Simulation summary

We ran DFT-r2SCAN on orthorhombic Nd₂GeB₂O₈ (Pbcn) and found that its boron 2p occupation number per atom is 1.0, its centre of gravity of the occupied B 2p states with respect to the top of the valence band is -4.98 eV, its oxygen 2p occupation number per atom is 4.9 and its centre of gravity of the occupied O 2p states with respect to the top of the valence band is -2.36 eV.
When C$_{12}$H$_{12}$CuN$_2$O$_8$ (P-1, triclinic) is calculated with r2SCAN+rVV10, the carbon 2p occupation number per atom is 2.4, the centre of gravity of the occupied C 2p states with respect to the top of the valence band is -5.61 eV, the oxygen 2p occupation number per atom is 4.8 and the centre of gravity of the occupied O 2p states with respect to the top of the valence band is -4.42 eV.
We ran DFT-r2SCAN on Ag$_3$Sn (P-6m2, hexagonal) and found that its silver 4d occupation number per atom is 9.9, its occupied Ag 4d band centre relative to E$_F$ is -4.71 eV, its tin 5s occupation number per atom is 1.6, its occupied Sn 5s band centre relative to E$_F$ is -6.97 eV, its tin 5p occupation number per atom is 2.7 and its occupied Sn 5p band centre relative to E$_F$ is -3.87 eV.
We ran r2SCAN+rVV10 on CsYSnTe3 (P21/m) and found that its cesium 5p occupation number per atom is 6.0, its centre of gravity of the occupied Cs 5p states with respect to the top of the valence band is -8.93 eV, its yttrium 4d occupation number per atom is 1.8, its tin 5s occupation number per atom is 1.7, its centre of gravity of the occupied Sn 5s states with respect to the top of the valence band is -6.48 eV and its tin 5p occupation number per atom is 2.2.
We ran DFT-r2SCAN on GaNb$_5$Sb$_2$ (I4/mcm, tetragonal) and found that its antimony 5s occupation number per atom is 1.3, its occupied Sb 5s band centre relative to E$_F$ is -10.88 eV, its antimony 5p occupation number per atom is 3.3 and its occupied Sb 5p band centre relative to E$_F$ is -4.41 eV.
We ran r2SCAN+rVV10 on C$_{16}$H$_{12}$ClFN$_2$ (P-1, triclinic) and found that its carbon 2p occupation number per atom is 2.7, its centre of gravity of the occupied C 2p states with respect to the top of the valence band is -5.69 eV, its hydrogen 1s occupation number per atom is 0.7, its centre of gravity of the occupied H 1s states with respect to the top of the valence band is -6.60 eV, its nitrogen 2p occupation number per atom is 3.6 and its centre of gravity of the occupied N 2p states with respect to the top of the valence band is -5.21 eV.
When Cs$_3$CmSb$_2$O$_6$ (P-3m1, trigonal) is calculated with DFT-r2SCAN, the antimony 5s occupation number per atom is 1.3, the centre of gravity of the occupied Sb 5s states with respect to the top of the valence band is -6.88 eV, the antimony 5p occupation number per atom is 1.8, the centre of gravity of the occupied Sb 5p states with respect to the top of the valence band is -3.42 eV, the oxygen 2p occupation number per atom is 5.0 and the centre of gravity of the occupied O 2p states with respect to the top of the valence band is -2.47 eV.
We ran DFT-r2SCAN on Na4Yb2GeP4 (Cc) and found that its phosphorus 3p occupation number per atom is 4.1 and its occupied P 3p band centre relative to E$_F$ is -2.95 eV.
We ran DFT-r2SCAN on AlBa$_2$Ga$_2$ (C2/m, monoclinic) and found that its aluminum 3p occupation number per atom is 2.4 and its occupied Al 3p band centre relative to E$_F$ is -2.44 eV.
We ran DFT-r2SCAN on ScYZn$_{10}$ (Pmmm, orthorhombic) and found that its yttrium 4d occupation number per atom is 2.9, its occupied Y 4d band centre relative to E$_F$ is -2.20 eV, its scandium 3d occupation number per atom is 2.2, its occupied Sc 3d band centre relative to E$_F$ is -1.64 eV, its zinc 3d occupation number per atom is 10 and its occupied Zn 3d band centre relative to E$_F$ is -7.81 eV.
We ran DFT-r2SCAN on Al$_6$NiZn$_2$ (P-62m, hexagonal) and found that its nickel 3d occupation number per atom is 8.9, its occupied Ni 3d band centre relative to E$_F$ is -2.82 eV, its zinc 3d occupation number per atom is 9.9, its occupied Zn 3d band centre relative to E$_F$ is -8.03 eV, its aluminum 3p occupation number per atom is 2.3 and its occupied Al 3p band centre relative to E$_F$ is -4.31 eV.
We ran DFT-r2SCAN on Pt$_2$SbY$_5$ (I4/mcm, tetragonal) and found that its antimony 5p occupation number per atom is 3.9 and its occupied Sb 5p band centre relative to E$_F$ is -3.11 eV.
When CsKSnS3 (C2/m) is calculated with r2SCAN+rVV10, the tin 5p occupation number per atom is 2.0, the sulfur 3p occupation number per atom is 4.9 and the centre of gravity of the occupied S 3p states with respect to the top of the valence band is -1.22 eV.
We ran DFT-r2SCAN on AlInNb$_2$Pt$_2$ (Pm, monoclinic) and found that its indium 5p occupation number per atom is 2.4, its centre of gravity of the occupied In 5p states with respect to the top of the valence band is -2.59 eV, its aluminum 3p occupation number per atom is 2.3 and its centre of gravity of the occupied Al 3p states with respect to the top of the valence band is -2.63 eV.
When C16H13NO2 (P-1) is calculated with r2SCAN+rVV10, the carbon 2p occupation number per atom is 2.8, the centre of gravity of the occupied C 2p states with respect to the top of the valence band is -5.45 eV, the hydrogen 1s occupation number per atom is 0.7, the centre of gravity of the occupied H 1s states with respect to the top of the valence band is -6.09 eV, the oxygen 2p occupation number per atom is 4.3 and the centre of gravity of the occupied O 2p states with respect to the top of the valence band is -5.60 eV.
When C$_{13}$H$_{17}$NO$_4$ (P-1, triclinic) is calculated with r2SCAN+rVV10, the nitrogen 2p occupation number per atom is 3.8 and the centre of gravity of the occupied N 2p states with respect to the top of the valence band is -4.96 eV.
We ran r2SCAN+rVV10 on Ag$_2$SbSe$_2$Te (Cmc2$_1$, orthorhombic) and found that its silver 4d occupation number per atom is 9.8, its occupied Ag 4d band centre relative to E$_F$ is -3.77 eV, its antimony 5s occupation number per atom is 1.8, its occupied Sb 5s band centre relative to E$_F$ is -9.40 eV, its antimony 5p occupation number per atom is 2.7 and its tellurium 5s occupation number per atom is 1.9.
We ran DFT-r2SCAN on AsFeLaO (P4/nmm, tetragonal) and found that its arsenic 4s occupation number per atom is 1.7, its centre of gravity of the occupied As 4s states with respect to the top of the valence band is -11.31 eV, its arsenic 4p occupation number per atom is 4.1, its centre of gravity of the occupied As 4p states with respect to the top of the valence band is -3.22 eV, its oxygen 2p occupation number per atom is 4.7 and its centre of gravity of the occupied O 2p states with respect to the top of the valence band is -3.99 eV.
We ran r2SCAN+rVV10 on C16H17N3O2 (P-1) and found that its carbon 2p occupation number per atom is 2.8, its centre of gravity of the occupied C 2p states with respect to the top of the valence band is -4.60 eV, its hydrogen 1s occupation number per atom is 0.7, its centre of gravity of the occupied H 1s states with respect to the top of the valence band is -5.80 eV, its oxygen 2p occupation number per atom is 4.7 and its centre of gravity of the occupied O 2p states with respect to the top of the valence band is -3.03 eV.
When Eu2Co(SO4)2(TeO3)2 (P-1) is calculated with r2SCAN+U, the tellurium 5s occupation number per atom is 1.3, the occupied Te 5s band centre relative to E$_F$ is -8.63 eV, the tellurium 5p occupation number per atom is 1.9, the occupied Te 5p band centre relative to E$_F$ is -4.64 eV, the sulfur 3p occupation number per atom is 1.2 and the occupied S 3p band centre relative to E$_F$ is -7.24 eV.
We ran DFT-r2SCAN on Hf4Rh7Ge6 (Im-3m) and found that its germanium 4p occupation number per atom is 2.9 and its occupied Ge 4p band centre relative to E$_F$ is -4.26 eV.
We ran DFT-r2SCAN on Co$_2$In$_5$Ti$_4$ (P2/m, monoclinic) and found that its titanium 3d occupation number per atom is 2.9, its occupied Ti 3d band centre relative to E$_F$ is -1.85 eV, its cobalt 3d occupation number per atom is 7.8, its occupied Co 3d band centre relative to E$_F$ is -2.40 eV, its indium 5s occupation number per atom is 1.1 and its occupied In 5s band centre relative to E$_F$ is -6.08 eV.
When Eu2VSbO7 (Ima2) is calculated with DFT-r2SCAN, the antimony 5s occupation number per atom is 0.7, the occupied Sb 5s band centre relative to E$_F$ is -10.16 eV, the antimony 5p occupation number per atom is 1.1, the occupied Sb 5p band centre relative to E$_F$ is -6.95 eV, the oxygen 2p occupation number per atom is 4.9 and the occupied O 2p band centre relative to E$_F$ is -4.53 eV.
We ran r2SCAN+rVV10 on C$_{10}$H$_{14}$Cl$_2$F$_5$N$_3$Ti (C2/c, monoclinic) and found that its nitrogen 2p occupation number per atom is 3.7, its centre of gravity of the occupied N 2p states with respect to the top of the valence band is -4.71 eV, its hydrogen 1s occupation number per atom is 0.7, its centre of gravity of the occupied H 1s states with respect to the top of the valence band is -5.87 eV, its titanium 3d occupation number per atom is 2.3 and its centre of gravity of the occupied Ti 3d states with respect to the top of the valence band is -2.92 eV.
We ran r2SCAN+rVV10 on Br$_2$FLa (R3m, rhombohedral) and found that its fluorine 2p occupation number per atom is 5.4 and its centre of gravity of the occupied F 2p states with respect to the top of the valence band is -4.47 eV.
We ran DFT-r2SCAN on AgBiMg$_2$ (P4/mmm, tetragonal) and found that its silver 4d occupation number per atom is 9.9, its occupied Ag 4d band centre relative to E$_F$ is -5.27 eV, its bismuth 6s occupation number per atom is 1.9, its occupied Bi 6s band centre relative to E$_F$ is -11.50 eV, its bismuth 6p occupation number per atom is 4.5 and its occupied Bi 6p band centre relative to E$_F$ is -3.36 eV.
When Nb$_2$Zr (P6$_3$/mmc, hexagonal) is calculated with DFT-r2SCAN, the zirconium 4d occupation number per atom is 2.9, the occupied Zr 4d band centre relative to E$_F$ is -1.16 eV, the niobium 4d occupation number per atom is 4.3 and the occupied Nb 4d band centre relative to E$_F$ is -1.56 eV.
We ran r2SCAN+U on Ba$_2$MoO$_6$Sc (I4/mmm, tetragonal) and found that its oxygen 2p occupation number per atom is 5.0 and its centre of gravity of the occupied O 2p states with respect to the top of the valence band is -3.50 eV.
When As$_4$Rh$_7$Y$_3$ (C2/m, monoclinic) is calculated with DFT-r2SCAN, the yttrium 4d occupation number per atom is 2.1, the occupied Y 4d band centre relative to E$_F$ is -3.04 eV, the rhodium 4d occupation number per atom is 8.3, the occupied Rh 4d band centre relative to E$_F$ is -2.73 eV, the arsenic 4s occupation number per atom is 1.5 and the occupied As 4s band centre relative to E$_F$ is -12.41 eV.
When ordered PtSe$_{1.5}$S$_{0.5}$ (P-3m1, trigonal) is calculated with r2SCAN+rVV10, the platinum 5d occupation number per atom is 8.4, the centre of gravity of the occupied Pt 5d states with respect to the top of the valence band is -4.57 eV, the selenium 4p occupation number per atom is 4.3, the centre of gravity of the occupied Se 4p states with respect to the top of the valence band is -3.96 eV, the sulfur 3p occupation number per atom is 4.4 and the centre of gravity of the occupied S 3p states with respect to the top of the valence band is -4.26 eV.
We ran r2SCAN+U on CuMg$_{14}$O$_{16}$Zn (Pmmm, orthorhombic) and found that its copper 3d occupation number per atom is 9.2, its centre of gravity of the occupied Cu 3d states with respect to the top of the valence band is -3.86 eV, its zinc 3d occupation number per atom is 9.9, its centre of gravity of the occupied Zn 3d states with respect to the top of the valence band is -5.02 eV, its oxygen 2p occupation number per atom is 5.5 and its centre of gravity of the occupied O 2p states with respect to the top of the valence band is -2.94 eV.
When BCo$_2$ (I4/mcm, tetragonal) is calculated with DFT-r2SCAN, the cobalt 3d occupation number per atom is 7.8, the occupied Co 3d band centre relative to E$_F$ is -2.80 eV, the boron 2p occupation number per atom is 2.7 and the occupied B 2p band centre relative to E$_F$ is -5.41 eV.